{"formula": "reaction Si3H8* → SiH3SiH2* + SiH3* on Si-terminated C54-TiSi2(111) precovered with 8.8 Si per nm²", "case": "1.36 nm² cell", "xc": "RPBE//rev-vdW-DF2", "activation energy of the reverse reaction from the separately adsorbed products [eV]": 1.92, "E_TS − E(gas-phase reactant) [eV]": 1.39}
{"formula": "Cu2O(100) with 5.6 bridging OH per nm² (a model of copper's native oxide)", "case": "reaction Mo(cht)(CO)3 → Mo(cht)(CO)2* + CO (Mo(cht)(CO)3 = tricarbonyl(cycloheptatriene)molybdenum), 1.43 nm² cell", "xc": "rev-vdW-DF2//r2SCAN+rVV10", "remark": "not checked against measurements", "reaction energy with the products still adsorbed, referenced to the separated reactants [eV]": 0.20, "energy of the separated products relative to the separated reactants [eV]": 0.55, "product desorption energy [eV]": 0.35}
{"formula": "phosphorus at the coincidence-lattice interface of iridium (111) with the titanium-terminated (111) face of TiN", "case": "one solute atom per 1.02 nm², matched at 16:13 surface cells, rotated by 13.9°, TiN strained by 0.8% and 0.8%", "xc": "GGA-PBEsol", "remark": "not checked against measurements; an idealized interface, with no sites tried inside the TiN", "min E_seg vs. substitutional solute in bulk Ir (E_seg < 0: segregation favored) [eV]": -1.06}
{"formula": "sapphire (Al2O3)", "case": "Si at the Al position (Si_Al), charge +1, no free-carrier scattering, averaged over directions", "xc": "PBEsol (partly with r2SCAN force constants) + T-matrix and Boltzmann transport", "remark": "the same calculation in r2SCAN missed its lab check on dopants that give free carriers; the defect's scattering is probably a little low", "lattice thermal conductivity at 300 K for a defect concentration of 1 × 10¹⁷ cm⁻³ [W m-1 K-1]": 36.5, "κ_lat(300 K) at a defect concentration of 1×10¹⁸ cm⁻³ [W m-1 K-1]": 36.4, "lattice thermal conductivity (LTC) with 1 × 10^19 defects/cm^3 at T = 300 K [W m-1 K-1]": 36.3, "κ_ph (T = 300 K, N_def = 1 × 10²⁰ cm⁻³) [W m-1 K-1]": 35.2, "lattice thermal conductivity at 300 K for a defect concentration of 1 × 10²¹ cm⁻³ [W m-1 K-1]": 29.4}
{"formula": "In-Ga-Zn oxide (amorphous, 3:1:2 metal atomic ratio)", "case": "O atom (bonded to 2 In and 1 Ga; to 3 In and 1 Ga without the defect; 2.89 Å from the defect) at interstitial H (charge +1; as a hydroxyl; nearest metals In at 2.6 Å, In at 2.7 Å, Ga at 2.9 Å, In at 3.0 Å and Ga at 3.1 Å)", "xc": "HSE06 on r2SCAN geometries", "remark": "such values missed their lab check; a learned potential made the glass", "¹⁷O NMR quadrupolar coupling parameter C_Q [MHz]": -4.29}
{"formula": "gaseous AlMe3(AsH3)", "case": "name: (arsine)trimethylaluminium", "xc": "CCSD(T)//ωB97X-D3(BJ)", "remark": "not checked against measurements", "ionization energy without geometry relaxation [eV]": 9.33, "adiabatic ionisation energy [eV]": 8.29, "adiabatic electron affinity (anion is a weakly bound complex of fragments) [eV]": 0.44, "anion VDE (anion is a weakly bound complex of fragments) [eV]": 2.66}
{"formula": "initially bare α-MoO3(010), after adsorbing 1.5 HF per nm²", "case": "reaction HF(g) → HF(surface, split or whole), 1.29 nm² cell", "xc": "r2SCAN+rVV10", "remark": "not checked against measurements; the slab may be too thin", "integral reaction energy at this coverage, averaged from zero coverage [eV]": -0.38, "average reaction energy from 0.8 per nm² to this coverage [eV]": -0.45}
{"formula": "otherwise H-covered 4H-SiC(000-1) with bilayer steps", "case": "reaction SiH2(g) + CH3* → CH2(SiH3)* (insertion in a surface bond) at a surface Si atom at a step's edge, a neighbouring Si bears H, 2.62 nm² cell", "xc": "transition-state theory on rev-vdW-DF2//r2SCAN+rVV10", "remark": "not checked against measurements", "log10 of the surface reaction rate constant in s⁻¹, starting from the adsorbed state, at 1100 °C": 9.2}
{"formula": "[Ga(C3H5O3)(H2O)4]2+ in water", "case": "octahedral, singlet, ligand bound by 1 alcohol OH and 1 carboxyl O, protonated at coordinated alcohol O; ligand, in any protonation state: L-lactate", "xc": "B3LYP-D4/C-PCM with 12 explicit outer waters", "d_av(Ga–O_carboxyl) [Å]": 1.971, "mean bond length from Ga to the ligand's alcohol OH [Å]": 2.003, "average Ga–OH₂ bond length [Å]": 2.001, "number of hydrogen bonds donated to outer-sphere water molecules": 9, "number of H-bonds accepted by the solute from the outer waters": 4}
{"formula": "Si(001)/Si4O5N2 interface", "case": "Si dangling bond (backed by three Si, a model of the Pb1 centre) near the interface, 1.0 Å into the Si from interface 2, total charge 0, reaction: Si-H + H2O → Si-OH + H2", "xc": "r2SCAN+rVV10", "remark": "one path at one site in one model; the bonds that change differ from those named; the products have a lower arrangement; not checked against measurements", "product-state energy referenced to the isolated neutral passivated defect and gaseous H2O [eV]": 0.13}
{"formula": "unsupported 6-cation-layer (001) slab cleaved from ferroelectric o-Hf0.5Zr0.5O2 (Pca21)", "case": "polar axis c, Hf and Zr in alternate planes, with 1 × (O replaced by N on the positive face and H⁺ added on the negative face) per 26 Å² cell", "xc": "r2SCAN+rVV10", "remark": "the same calculation in HSE06 missed its lab check; sensitive to the arrangement of H; the k-mesh can miss a band edge", "bulk-referenced ionization potential of the positively polarized surface [eV]": 8.17, "depth of the bulk valence band maximum below the vacuum level of the negative polar face [eV]": 6.64}
{"formula": "a 5-atom Al cluster on bare GaN(10-10)", "case": "unreacted with the surface", "xc": "GGA-PBEsol", "remark": "the same calculation in r2SCAN+rVV10 missed its lab check", "energy of the heaped or upright form less the flat-lying form [eV]": 0.82}
{"formula": "Co-doped, O-deficient tetragonal ZrO2 (P42/nmc) with Co on 6.25% of cation sites and compensating vacancies on 3.12% of O sites", "case": "stress-free, one quasi-random Zr30Co2O62 cell", "xc": "GGA-PBEsol", "remark": "the same calculation in r2SCAN+rVV10 missed its lab check", "mean static dielectric constant at fixed strain": 44.6, "smallest eigenvalue of the static ε_r tensor at zero strain change": 22.1, "intermediate principal static κ at fixed strain": 52.6, "largest eigenvalue of the static dielectric tensor at fixed strain": 59.2}
{"formula": "reaction Co(iPr-dad)2(g) → Co(s) + 10/3 CH3CHCH2(g) + 4 HCN(g) + 2 CH4(g)", "case": "iPr-dad: 1,4-diisopropyl-1,4-diazabutadiene", "xc": "ωB97M-V with measured sublimation enthalpies", "remark": "this method missed its lab check", "reaction enthalpy at 298 K [eV]": 4.78}
{"formula": "electron-impact ion-pair formation from gas-phase CH3CHF giving C2H3F⁺ and H⁻", "case": "parent molecule: 1-fluoroethyl radical", "xc": "r2SCAN-D4//ωB97X-D3(BJ)", "remark": "not checked against measurements", "thermochemical threshold at 0 K [eV]": 11.05}
{"formula": "In-Ga-Zn oxide (amorphous, 4:2:3 metal atomic ratio)", "case": "O atom (bonded to 4 Zn; 3.61 Å from the defect) at an O vacancy (charge 0; the missing O was bonded to 1 In, 1 Ga and 2 Zn; nearest metals Ga at 1.7 Å, Zn at 1.9 Å, Zn at 2.0 Å, In at 2.9 Å and Ga at 3.2 Å)", "xc": "r²SCAN", "remark": "not checked against measurements; a learned potential made the glass; with the core hole its sign may differ", "O 1s BE shift (initial state only) vs. mean O BE of the defect-free film [eV]": 0.12, "initial-state ΔBE(O 1s) vs. the same atom without the defect [eV]": -0.04}
{"formula": "pair of neutral V and Nb atoms in vacuum", "case": "lowest electronic state found, head-on collision, by centre-of-mass energy", "xc": "scalar-relativistic r2SCAN", "remark": "not checked against measurements; r2SCAN's free V atom has a configuration that isn't the lowest in CCSD(T)", "r_min at 1 eV [Å]": 1.549, "r_min at 3 eV [Å]": 1.496, "r_min at 10 eV [Å]": 1.376, "r_min at 30 eV [Å]": 1.215, "r_min at 100 eV [Å]": 0.999}
{"formula": "clean Ge(001)-2×1", "case": "reaction PH3(g) → PH2* + H* (dissociative adsorption; PH2 goes to the Ge atom and H to the Sn atom) at neighbouring atoms of two dimers in one row (bare Ge and bare Sn), 2.56 nm² cell", "xc": "transition-state theory on r2SCAN+rVV10", "remark": "this method missed its lab check on barriers", "log10 of the number of barrier crossings per second per free site from the gas at 1 Torr, 300 °C": 3.8, "log10 of the number of barrier crossings per second per free site from the gas at 1 Torr, 400 °C": 3.6, "log10 of the number of barrier crossings per second per free site from the gas at 1 Torr, 500 °C": 3.4, "log10 of the surface reaction rate constant in s⁻¹, starting from the adsorbed state, at 300 °C": 6.0, "log10 of the surface reaction rate constant in s⁻¹, starting from the adsorbed state, at 400 °C": 6.9, "log10 of the surface reaction rate constant in s⁻¹, starting from the adsorbed state, at 500 °C": 7.6}
{"formula": "amorphous phase of Co20Si80", "case": "melt-quenched, atoms at rest", "xc": "PBEsol + Kubo-Greenwood", "remark": "the same calculation in r2SCAN missed its lab check on glasses; such Si-rich glasses come out far too low; not fully relaxed; a learned potential made the glass", "residual resistivity [micro-ohm cm]": 196}
{"formula": "Au_Pd in free-standing monolayer penta-PdS2", "xc": "dielectric-dependent range-separated hybrid r2SCAN", "equilibrium charge state at midgap [e]": 0.00, "upper limit of the stable charge-state range [e]": 1, "lowest thermodynamically stable charge state [e]": -1}
{"formula": "a-InGaO (In:Ga = 1:1)", "case": "Ga atom (bonded to 5 O at 1.88 to 2.13 Å), defect-free, quenched sample 1", "xc": "r²SCAN", "remark": "such values missed their lab check; a learned potential made the glass", "⁷¹Ga quadrupole coupling constant (C_Q) [MHz]": 12.6, "quadrupolar asymmetry parameter η_Q": 0.31}
{"formula": "hexagonal La2O3", "sg": "P-3m1", "case": "Al on La's site, charge -1, spin 1/2, about Cs symmetry, nucleus: Al with 4 O at 1.79 to 1.81 Å, part of the defect, 3.92 Å from the atom with the most spin", "xc": "r2SCAN on HSE06 geometries", "remark": "the cell is far too small for this state", "²⁷Al quadrupolar coupling constant [MHz]": 8.38, "∫(ρ↑ − ρ↓) dV over the atom's Voronoi cell [electrons]": 0.004}
{"formula": "bcc Mo(110) with one adsorbed F atom per cell", "case": "112 Å² surface cell", "xc": "r²SCAN", "d(Mo–F), mean over bonds between added atoms and substrate [Å]": 2.25}
{"formula": "electron-impact ion-pair formation from gas-phase NOI giving NO⁺ and I⁻", "xc": "r2SCAN-D4//ωB97X-D3(BJ)", "remark": "not checked against measurements", "thermochemical threshold at 0 K [eV]": 7.58}